DFT results

formula & symmetry & case & functional & remark & result \\
\hline
Al$_8$C$_3$N$_4$ & R$\bar{3}$m, No. 166 & - & rev-vdW-DF2 & - & DOS within ~0.4 eV of E$_F$ 0.090 states/eV per atom \\
Rh3BSn & P4/mbm & - & DFT-PBEsol & - & calculated electronic band gap 0.00 eV \\
Zr$_4$SiC$_2$P (11$\bar{2}$0) surface & P$\bar{6}$m2, No. 187 & 5.0 Å thick film & DFT-HSE06 & - & WF 3.37 eV \\
Hg2Zn3S5 & Imm2 & - & DFT-PBEsol & - & average electron effective mass 0.09 m₀ \\
Mg$_3$Y$_3$CuSi$_2$ & P$\bar{6}$2m, No. 189 & Hf dopant on an Y site, 1 in every 9 substituted & BEEF-vdW & doubtful: it includes the strain energy of another functional's geometry & energy of substitution 1.01 eV \\
TiRu$_2$Ni$_3$Al$_4$ (110) surface & P4mm, No. 99 & 8.4 Å thick film & DFT-HSE06 & - & WF 4.65 eV \\
Al$_5$S$_8$ & F$\bar{4}$3m, No. 216 & P dopant on a S site (3-fold site), 1 in every 32 substituted & mBEEF & doubtful: it includes the strain energy of another functional's geometry & energy of substitution -0.43 eV \\
Mg$_3$La$_3$AuIn$_2$ & P$\bar{6}$2m, No. 189 & - & PET-OMat-S (machine-learned potential) & without LO-TO splitting & ω$_{max}$(Γ) 228 cm⁻¹ \\
CoGa2Al6 & P-62m & - & PET-OMat-S (machine-learned potential) & - & frequency of the lowest Γ-point optical mode (negative values denote imaginary frequencies) 90.62 cm⁻¹ \\
L21 MnFe$_2$Al & - & Hg dopant on an Al site, 1 in every 8 substituted & DFT-r2SCAN & not the ground state & DOS within ~0.4 eV of E$_F$ 0.972 states/eV per atom; near-E$_F$ spin polarization -50.70 %; net spin magnetisation per cell 63.55 Bohr magnetons; maximum local spin moment 2.970 Bohr magnetons \\
TiAl$_7$ & C2/m, No. 12 & - & DFT-PBEsol & - & lattice parameter along the a axis 4.979 angstrom; cell length b 2.874 angstrom; cell parameter along the c axis 18.26 angstrom \\
Hf$_2$Zr$_2$TaS$_{10}$ & P$\bar{3}$m1, No. 164 & neutral H interstitial, calculated in a cell of 45 atoms & rVV10 & - & DOS within ~0.4 eV of E$_F$ 0.316 states/eV per atom \\